Computed values

compound	space group	system	functional	remark	energy relative to the Cm ordering with 37% unlike pairs [meV/atom]
MgCd3ZnS3Se2	Cm, #8	Cm atomic arrangement with 42% mixed pairs	r2SCAN	-	-11.00
InAl2B2As5	P1, #1	P1 atomic arrangement with 50% mixed pairs	HSE06	-	11.23
Fr5BrClI3	P-1, #2	P1 atomic arrangement with 42% mixed pairs	r²SCANh	doubtful: it includes the strain energy of another functional's geometry	0.886